Computed values

PBEsol gives a neutral aluminum vacancy (V<sub>Al</sub>) (next to 4 As) in Al3 As2 P1 [I-4m2] (30-atom cell, from the pure elements) (remark: doubtful) a defect formation energy of 4.17 eV. LAK predicts that a neutral potassium interstitial (K<sub>i</sub>) in Au1 K1 P1 Rb1 [Amm2] (32-atom cell, from the pure elements) (remark: doubtful: it includes the strain energy of another functional's geometry) has a defect formation energy of 2.33 eV. MACE-MPA-0 (machine-learned potential) predicts that a neutral Zr vacancy (site 2 of 2) in Zr2TiRuN4 [P21/m] (32-atom cell, from the pure elements) has a defect formation energy of 3.42 eV. SevenNet-l3i5 (machine-learned potential) gives a neutral magnesium antisite on the calcium site (Mg<sub>Ca</sub>) in Ba1 Ca1 Mg1 Zn1 [F-43m] (32-atom cell, from the pure elements) a defect formation energy of 0.27 eV. SevenNet-l3i5 (machine-learned potential) predicts that a neutral gallium vacancy (V<sub>Ga</sub>) in Al2 Ga1 N3 [P4/nmm] (48-atom cell, from the pure elements) has a defect formation energy of 3.08 eV. r²SCAN predicts that a neutral gallium interstitial (Ga<sub>i</sub>) in Cr1 F6 Ga1 In1 [C2] (27-atom cell, from the pure elements) has a defect formation energy of 1.35 eV. r2SCAN+rVV10 gives a neutral indium antisite on the phosphorus site (In<sub>P</sub>) (site 5 of 5) in Al6 As3 In2 P5 [P3m1] (48-atom cell, from the pure elements) a defect formation energy of 4.12 eV. N12 predicts that a neutral scandium vacancy (V<sub>Sc</sub>) in O9 Sc2 Y4 [C2/m] (30-atom cell, from the pure elements) (remark: doubtful: it includes the strain energy of another functional's geometry) has a defect formation energy of 10.04 eV. HSE06 gives a neutral N interstitial in HfTa5C5 [C2/m] (33-atom cell, from the pure elements) (remark: doubtful: it includes the strain energy of another functional's geometry) a defect formation energy of -1.41 eV. LDA gives a neutral Ge-on-S antisite (next to 1 Cr, 1 Cu and 2 Ge) in CuCrGeS4 [C2/m] (28-atom cell, from the pure elements) (remark: doubtful: it includes the strain energy of another functional's geometry) a defect formation energy of 2.44 eV. r2SCAN+D3(BJ)-ATM+SOC gives a neutral carbon vacancy (V<sub>C</sub>) in C1 S1 Y2 [R-3m] (28-atom cell, from the pure elements) a defect formation energy of 1.27 eV. optB88-vdW gives a neutral zirconium interstitial (Zr<sub>i</sub>) in O3 Sn1 Zr1 [R-3] (40-atom cell, from the pure elements) (remark: doubtful: it includes the strain energy of another functional's geometry) a defect formation energy of -1.70 eV. HSE06 predicts that a neutral hafnium vacancy (V<sub>Hf</sub>) (site 1 of 2) in C6 Hf3 Nb1 Ta2 [P-1] (24-atom cell, from the pure elements) (remark: doubtful: it includes the strain energy of another functional's geometry) has a defect formation energy of 7.11 eV. MS-B86bl predicts that a neutral niobium vacancy (Vac<sub>Nb</sub>) in Nb2 Si2 V1 [P4/mbm] (30-atom cell, from the pure elements) (remark: doubtful: it includes the strain energy of another functional's geometry) has a defect formation energy of 2.84 eV. r²SCAN predicts that a neutral Cu-on-Ir antisite in Mg4IrCu3 [P4/mmm] (32-atom cell, from the pure elements) has a defect formation energy of 0.76 eV. MACE-MPA-0 (machine-learned potential) gives a neutral oxygen interstitial (O<sub>i</sub>) in La2 O1 Sn2 Y2 [I4/mmm] (35-atom cell, from the pure elements) a defect formation energy of -4.91 eV. rSCAN gives a neutral titanium vacancy (V<sub>Ti</sub>) (site 2 of 2) in N6 Nb1 Ti4 Zr1 [P2/m] (24-atom cell, from the pure elements) (remark: doubtful: it includes the strain energy of another functional's geometry) a defect formation energy of 2.70 eV. vdW-DF2 gives a neutral phosphorus vacancy (V<sub>P</sub>) (site 3 of 4) in Al2 In1 P3 [R3] (48-atom cell, from the pure elements) (remark: doubtful: it includes the strain energy of another functional's geometry) a defect formation energy of 3.32 eV. HSE06 predicts that neutral interstitial nitrogen (N<sub>i</sub>) in Ni7 Ta1 [P-6m2] (24-atom cell, Ta-rich) (remark: doubtful: it includes the strain energy of another functional's geometry) has a defect formation energy of 0.03 eV. HSE06 gives a neutral As vacancy (site 2 of 2) in Y8As4PSe3 [R-3m] (32-atom cell, from the pure elements) (remark: doubtful: it includes the strain energy of another functional's geometry) a defect formation energy of 4.27 eV. PET-MAD-S 1.6 (machine-learned potential) gives a neutral platinum vacancy (V<sub>Pt</sub>) (next to 3 Ag and 9 Pt) in Ag1 Pt3 [P-6m2] (36-atom cell, Pt-rich) a defect formation energy of 1.50 eV. SevenNet-l3i5+D3(BJ) (machine-learned potential) gives a neutral fluorine vacancy (V<sub>F</sub>) in F2 O6 P2 Zr1 [P-3] (33-atom cell, from the pure elements) a defect formation energy of 5.02 eV. r2SCAN+rVV10 predicts that a neutral La-on-Pt antisite in CaLaPt2Ni6B2 [P6/mmm] (36-atom cell, from the pure elements) has a defect formation energy of 1.06 eV. r2SCAN+rVV10 gives a neutral Si vacancy in CaAl2Si2 [P63/mmc] (30-atom cell, from the pure elements) a defect formation energy of 1.86 eV.